Formula & Symmetry & Case & Method & Remark & Result & experiment \\
\hline
PbTe2Zn & P63mc, hexagonal & - & r²SCAN & - & theoretical band-gap energy 0.8 eV & - \\
CoIrSi2 & P21, monoclinic & -2% uniaxial deformation along [100] & GGA-PBEsol & - & elastic strain energy 3.428 meV/atom; uniaxial stress (tension positive) -4.705 GPa & - \\
MgIn2HfO6 & P-3m1 & - & DFT-LDA & doubtful & orientationally averaged effective hole mass (harmonic average) 1.440 mₑ & - \\
4H-silicon carbide & - & +2% biaxial strain in (0001), no Poisson relaxation & GGA-PBE & - & lowest zone-center optical phonon frequency (negative if imaginary) 190.5 cm⁻¹; mean high-frequency relative permittivity 7.238 & unstrained SiC (4H, P63mc): electronic permittivity 6.56 (in the basal plane) \\